First-principles data

GGA-PBEsol run on polar orthorhombic (Pca21) Hf0.5Zr0.5O2 with Mg on 6.25% of the cation sites and compensating vacancies on 3.12% of the O sites, (001) film at 0% biaxial strain, one quasi-random Hf15Zr15Mg2O62 cell, uniform polarization reversal with oxygen crossing the cation planes, through Pbcm (remark: the same calculation in r2SCAN+rVV10 missed its lab check; real films switch at far lower fields) finished: intrinsic coercive field from the path's steepest slope (forward) = 20.7 MV/cm, intrinsic coercive field from the path's steepest slope (backward) = 14.8 MV/cm
r2SCAN meta-GGA run on titanium-doped Hf₀.₂₅Zr₀.₇₅O₂ in the polar Pca2_1 phase, Ti on 6.25% of cation sites, stress-free, one quasi-random Zr23Hf7Ti2O64 cell, uniform polarization reversal through the tetragonal structure (remark: the same calculation in r2SCAN+rVV10 missed its lab check; real films switch at far lower fields) finished: intrinsic coercive field from the path's steepest slope (forward) = 9.3 MV/cm, intrinsic coercive field from the path's steepest slope (backward) = 11.4 MV/cm